Calculated properties

- a-ZrHfP (atomic ratio Zr:Hf:P = 53:34:13): DFT (r2SCAN) (remark: a learned potential made the glass; some cells are partly ordered; this method failed its lab check) total thermal conductivity at 300 K 4.59 W/mK, κel(300 K) 4.16 W/mK, lattice thermal conductivity κL at 300 K 0.42 W/mK
- a-NiPtAuP (atomic ratio Ni:Pt:Au:P = 44:16:15:25): DFT (r2SCAN) (remark: a learned potential made the glass; this method failed its lab check) total thermal conductivity at 300 K 4.75 W/mK, κel(300 K) 4.31 W/mK, lattice thermal conductivity κL at 300 K 0.43 W/mK
- a-MoCuAl (atomic ratio Mo:Cu:Al = 42:36:22): DFT (r2SCAN) (remark: a learned potential made the glass; the alloy has partly unmixed; this method failed its lab check) total thermal conductivity at 300 K 5.17 W/mK, κel(300 K) 4.51 W/mK, lattice thermal conductivity κL at 300 K 0.67 W/mK
- amorphous Mg70Zn27Ag3: DFT (r2SCAN) (remark: a learned potential made the glass; this method failed its lab check) total thermal conductivity at 300 K 15.9 W/mK, κel(300 K) 15.4 W/mK, lattice thermal conductivity κL at 300 K 0.51 W/mK
- a-ZrW (atomic ratio Zr:W = 67:33): DFT (r2SCAN) (remark: a learned potential made the glass; some cells are partly ordered; this method failed its lab check) total thermal conductivity at 300 K 5.73 W/mK, κel(300 K) 5.19 W/mK, lattice thermal conductivity κL at 300 K 0.54 W/mK
- amorphous Ni44Ti27Al19P10: DFT (r2SCAN) (remark: a learned potential made the glass; some cells are partly ordered; this method failed its lab check) total thermal conductivity at 300 K 4.37 W/mK, κel(300 K) 3.64 W/mK, lattice thermal conductivity κL at 300 K 0.73 W/mK
- amorphous Ni50Ti28N22: DFT (r2SCAN) (remark: a learned potential made the glass; the alloy has partly unmixed; some cells are partly ordered; this method failed its lab check) total thermal conductivity at 300 K 4.43 W/mK, κel(300 K) 3.63 W/mK, lattice thermal conductivity κL at 300 K 0.81 W/mK
- non-crystalline ZrSiBP (atomic ratio Zr:Si:B:P = 51:15:20:14): DFT (r2SCAN) (remark: a learned potential made the glass; this method failed its lab check) total thermal conductivity at 300 K 3.74 W/mK, κel(300 K) 3.25 W/mK, lattice thermal conductivity κL at 300 K 0.49 W/mK
- a-NiWTaB (atomic ratio Ni:W:Ta:B = 50:24:14:12): DFT (r2SCAN) (remark: a learned potential made the glass; this method failed its lab check) total thermal conductivity at 300 K 5.26 W/mK, κel(300 K) 4.71 W/mK, lattice thermal conductivity κL at 300 K 0.55 W/mK
- a-NiWIrB (atomic ratio Ni:W:Ir:B = 50:24:14:12): DFT (r2SCAN) (remark: a learned potential made the glass; this method failed its lab check) total thermal conductivity at 300 K 5.59 W/mK, κel(300 K) 5.01 W/mK, lattice thermal conductivity κL at 300 K 0.57 W/mK
- a-ZrAlB (atomic ratio Zr:Al:B = 50:19:31): DFT (r2SCAN) (remark: a learned potential made the glass; this method failed its lab check) total thermal conductivity at 300 K 3.81 W/mK, κel(300 K) 3.30 W/mK, lattice thermal conductivity κL at 300 K 0.52 W/mK
- amorphous Zr65Ni35: DFT (r2SCAN) (remark: a learned potential made the glass; this method failed its lab check) total thermal conductivity at 300 K 5.11 W/mK, κel(300 K) 4.49 W/mK, lattice thermal conductivity κL at 300 K 0.62 W/mK
- amorphous Zr61W39: DFT (r2SCAN) (remark: a learned potential made the glass; some cells are partly ordered; this method failed its lab check) total thermal conductivity at 300 K 5.55 W/mK, κel(300 K) 5.01 W/mK, lattice thermal conductivity κL at 300 K 0.54 W/mK
- amorphous Ni66Si27P7: DFT (r2SCAN) (remark: a learned potential made the glass; some cells are partly ordered; this method failed its lab check) total thermal conductivity at 300 K 5.44 W/mK, κel(300 K) 4.65 W/mK, lattice thermal conductivity κL at 300 K 0.79 W/mK
- a-HfCu (atomic ratio Hf:Cu = 58:42): DFT (r2SCAN) (remark: a learned potential made the glass; this method failed its lab check) total thermal conductivity at 300 K 4.38 W/mK, κel(300 K) 3.94 W/mK, lattice thermal conductivity κL at 300 K 0.44 W/mK
- a-TaNiSi (atomic ratio Ta:Ni:Si = 76:12:12): DFT (r2SCAN) (remark: a learned potential made the glass; this method failed its lab check) total thermal conductivity at 300 K 4.90 W/mK, κel(300 K) 4.42 W/mK, lattice thermal conductivity κL at 300 K 0.48 W/mK